DFT results

r²SCAN run on tetragonal Pt5GeP [P4/mmm] finished: density of states within about 0.2 eV of the Fermi level = 0.414 states/eV per atom
GGA-PBEsol run on tetragonal Fe2Co3Cu3 [P-4m2], -1% uniaxial strain parallel to [110] finished: density of states within about 0.2 eV of the Fermi level = 0.701 states/eV per atom, spin polarisation near the Fermi level = -50.97 %, largest spin moment on one atom = 2.639 μB, energy relative to the unstrained cell = 0.823 meV/atom, uniaxial stress, positive in tension = -2.299 GPa
BEEF-vdW run on monoclinic AgCu7 [P2/m] finished: density of states within about 0.2 eV of the Fermi level = 0.268 states/eV per atom
N12-SX run on cubic Ag7Tl [Fm-3m] (remark: doubtful: the k-mesh, or the interpolation on it, may be too coarse) finished: density of states within about 0.2 eV of the Fermi level = 0.135 states/eV per atom
r²SCAN run on orthorhombic TaW3 [Immm], +3% (100) biaxial strain finished: density of states within about 0.2 eV of the Fermi level = 0.393 states/eV per atom, mean Fermi velocity = 7.187 10⁵ m/s, energy relative to the unstrained cell = 46.11 meV/atom, mean in-plane stress, positive in tension = 14.37 GPa
r²SCAN run on PdIn [Pm-3m], +3% biaxial strain in the (111) plane, other dimensions held finished: density of states within about 0.2 eV of the Fermi level = 0.358 states/eV per atom, mean Fermi velocity = 10.04 10⁵ m/s, energy relative to the unstrained cell = 25.84 meV/atom, mean in-plane stress, positive in tension = 7.402 GPa
r²SCAN run on hexagonal PuZn2 [P6/mmm] finished: density of states within about 0.2 eV of the Fermi level = 0.616 states/eV per atom, mean Fermi velocity = 3.906 10⁵ m/s, spin polarisation near the Fermi level = 41.11 %, largest spin moment on one atom = 5.399 μB
GGA-PBEsol run on rhombohedral MnZn3S2Te2 [R-3m] finished: density of states within about 0.2 eV of the Fermi level = 0.262 states/eV per atom, spin polarisation near the Fermi level = 6.10 %, largest spin moment on one atom = 4.259 μB
GGA-PBEsol run on rhombohedral CaCuF6 [R-3] (remark: doubtful: the average over energy may be far from the value at the Fermi level itself, and can even change the other way) finished: density of states within about 0.2 eV of the Fermi level = 0.651 states/eV per atom
DFT-LDA run on hexagonal CoNi3 [P-6m2] (remark: doubtful: the average over energy may be far from the value at the Fermi level itself, and can even change the other way) finished: density of states within about 0.2 eV of the Fermi level = 1.360 states/eV per atom
r²SCAN-L run on monoclinic Hf2MnS4 [C2/m] finished: density of states within about 0.2 eV of the Fermi level = 0.338 states/eV per atom, spin polarisation near the Fermi level = 2.60 %, largest spin moment on one atom = 3.971 μB
GGA-PBEsol run on Nb3W3Mo2 [Cmm2] finished: density of states within about 0.2 eV of the Fermi level = 0.565 states/eV per atom
GGA-PBEsol run on hexagonal HfNiGe [P-62m] finished: density of states within about 0.2 eV of the Fermi level = 0.464 states/eV per atom, energy relative to the Pnma structure = 54.32 meV/atom
HSE run on rhombohedral PdIn2SnO6 [R3] finished: density of states within about 0.2 eV of the Fermi level = 0.532 states/eV per atom
DFT-LDA run on tetragonal HfPt2 [I4/mmm] finished: density of states within about 0.2 eV of the Fermi level = 0.565 states/eV per atom, mean Fermi velocity = 4.157 10⁵ m/s
r²SCAN run on TaW3Cu2 [Cmmm], +1.5% uniaxial strain along [010] finished: density of states within about 0.2 eV of the Fermi level = 0.672 states/eV per atom, energy relative to the unstrained cell = 2.702 meV/atom, uniaxial stress, positive in tension = 4.031 GPa
GGA-PBEsol run on Fe2Sb3 [R-3c], +0.75% biaxial strain in the (0001) plane finished: density of states within about 0.2 eV of the Fermi level = 0.754 states/eV per atom, spin polarisation near the Fermi level = -25.51 %, largest spin moment on one atom = 0.528 μB, magnetocrystalline anisotropy (positive for an easy axis) = 0.042 meV/atom, magnetocrystalline anisotropy per volume (positive for an easy axis) = 0.358 MJ/m³, orbital moment of the most magnetic element = 0.028 μB
GGA-PBEsol run on trigonal La2Au6Al [P-3m1] finished: density of states within about 0.2 eV of the Fermi level = 0.445 states/eV per atom, shear modulus (Hill average) = 24.70 GPa, Young's modulus (Hill average) = 68.81 GPa, elastic constant C11 = 132.1 GPa, elastic constant C12 = 80.82 GPa, elastic constant C13 = 100.2 GPa
vdW-DF-C09 run on orthorhombic ScCoC2 [Amm2] finished: density of states within about 0.2 eV of the Fermi level = 0.390 states/eV per atom
OFR2 run on Mg7Ga [P-6m2] finished: density of states within about 0.2 eV of the Fermi level = 0.408 states/eV per atom
r²SCAN run on hexagonal Hf2Zr2Al3 [P6/mmm] finished: density of states within about 0.2 eV of the Fermi level = 0.466 states/eV per atom
revTPSS run on cubic Ru2NiAl [Fm-3m], -1% (001) biaxial strain finished: density of states within about 0.2 eV of the Fermi level = 1.121 states/eV per atom, mean Fermi velocity = 2.751 10⁵ m/s
rev-vdW-DF2 run on orthorhombic Lu3ZrAs4 [Cmmm] finished: density of states within about 0.2 eV of the Fermi level = 0.246 states/eV per atom
MS0 run on cubic IrRu7 [Fm-3m] finished: density of states within about 0.2 eV of the Fermi level = 0.903 states/eV per atom